Task: estimate the r2SCAN+SOC result for a (1 1 0)-oriented CoNi2B surface (Cmcm) (5.2 Å film).
Answer: electronic density of states near the Fermi level (within about 0.2 eV) 0.757 states/eV per atom, maximum spin magnetic moment on a single atom 1.914 Bohr magnetons and largest absolute orbital contribution to an atom's magnetic moment 0.069 Bohr magnetons

Q: What does DFT-r2SCAN give for a (1 1 0)-oriented Ti2CrCo surface (P4/mmm) (8.4 Å film)?
A: The electronic density of states near the Fermi level (within about 0.2 eV) is 0.802 states/eV per atom, the spin polarization around the Fermi energy is -25.50 % and the maximum spin magnetic moment on a single atom is 3.121 Bohr magnetons.

Task: estimate the DFT-HSE06 result for Pt7Ga2Sn (I4/mmm).
Answer: electronic density of states near the Fermi level (within about 0.2 eV) 0.220 states/eV per atom

Task: estimate the DFT (LDA) result for a (1 0 0)-oriented CaRhNiSi2 surface (I-4m2) (4.0 Å film).
Answer: electronic density of states near the Fermi level (within about 0.2 eV) 0.569 states/eV per atom

Task: estimate the GAM result for a (1 0 0)-oriented U2Pd2Sn surface (P4/mbm) (7.4 Å film).
Answer: electronic density of states near the Fermi level (within about 0.2 eV) 2.188 states/eV per atom, spin polarization around the Fermi energy 82.28 % and maximum spin magnetic moment on a single atom 3.067 Bohr magnetons

Q: What does DFT-r2SCAN give for a slab cut parallel to the (110) plane of MgSc3In2 (about 8 Å thick, with Tl for the outermost In)?
A: The electronic density of states near the Fermi level (within about 0.2 eV) is 1.177 states/eV per atom.

Q: What does DFT-PBEsol give for a (1 1 0)-oriented Ti4AuIn3 surface (P4/mmm) (4.2 Å film)?
A: The electronic density of states near the Fermi level (within about 0.2 eV) is 1.939 states/eV per atom.

Task: estimate the DFT (LDA) result for a sheet of Zr4S5SeTe2 (Pm) (2 layers).
Answer: electronic density of states near the Fermi level (within about 0.2 eV) 0.155 states/eV per atom

Task: estimate the DFT-r2SCAN result for the (100) surface of CuGaAl (P4/nmm) (4.1 Å film) (remark: doubtful).
Answer: electronic density of states near the Fermi level (within about 0.2 eV) 0.356 states/eV per atom

Task: estimate the DFT-HSE06 result for a (1 1 0)-oriented Zr8N3O2 surface (C2/m) (5.5 Å film).
Answer: electronic density of states near the Fermi level (within about 0.2 eV) 0.555 states/eV per atom

Q: What does rev-vdW-DF2 give for a (1 0 1)-oriented Y5Pd4In surface (P4/mmm) (6.9 Å film)?
A: The electronic density of states near the Fermi level (within about 0.2 eV) is 0.713 states/eV per atom.

Task: estimate the BEEF-vdW result for a (1 1 0)-oriented HfIr5Al4 surface (P4/mmm) (6.3 Å film).
Answer: electronic density of states near the Fermi level (within about 0.2 eV) 0.624 states/eV per atom

Task: estimate the DFT-r2SCAN result for a (0 1 0)-oriented TaNbN surface (P2_1/m) (9.3 Å film).
Answer: electronic density of states near the Fermi level (within about 0.2 eV) 0.528 states/eV per atom

Q: What does DFT-r2SCAN give for TaMoN (P4/nmm)?
A: The electronic density of states near the Fermi level (within about 0.2 eV) is 0.260 states/eV per atom.

Task: estimate the DFT-HSE06 result for a (0 0 1)-oriented Ca5Au2 surface (C2/c) (7.6 Å film).
Answer: electronic density of states near the Fermi level (within about 0.2 eV) 0.559 states/eV per atom

Q: What does DFT-HSE06 give for Pt4Pd3 (Immm)?
A: The electronic density of states near the Fermi level (within about 0.2 eV) is 1.292 states/eV per atom.

Q: What does MS-B86bl give for the (110) surface of AgInSn2 (P4/mmm) (9.3 Å film)?
A: The electronic density of states near the Fermi level (within about 0.2 eV) is 0.428 states/eV per atom.

Q: What does DFT-PBEsol give for the (11-20) surface of RuNiCu2 (R3m) (5.1 Å film)?
A: The electronic density of states near the Fermi level (within about 0.2 eV) is 1.300 states/eV per atom.

Q: What does DFT-HSE06 give for Ir4Rh5 (I4/mmm)?
A: The electronic density of states near the Fermi level (within about 0.2 eV) is 0.790 states/eV per atom.

Task: estimate the HSE12 result for ordered Ta0.5Nb0.5Mo (Cmm2).
Answer: electronic density of states near the Fermi level (within about 0.2 eV) 0.556 states/eV per atom and Fermi velocity averaged over the Fermi surface 6.982 10⁵ m/s

Q: What does vdW-DF-C09 give for the (110) surface of TaRu5Si4 (P4/mmm) (4.1 Å film)?
A: The electronic density of states near the Fermi level (within about 0.2 eV) is 0.841 states/eV per atom.

Q: What does DFT-PBEsol give for a (11-20)-oriented NdAl2Ge2 surface (P-3m1) (4.2 Å film) (remark: doubtful)?
A: The electronic density of states near the Fermi level (within about 0.2 eV) is 1.426 states/eV per atom.

Q: What does DFT-PBEsol give for a (11-20)-oriented Ti4GaGeN2 surface (P-6m2) (6.0 Å film)?
A: The electronic density of states near the Fermi level (within about 0.2 eV) is 0.618 states/eV per atom.

Task: estimate the DFT-HSE06 result for a slab cut parallel to the (010) plane of Au4AgSn (about 13 Å thick (on the ordered crystal's own axes)) (remark: doubtful).
Answer: electronic density of states near the Fermi level (within about 0.2 eV) 0.189 states/eV per atom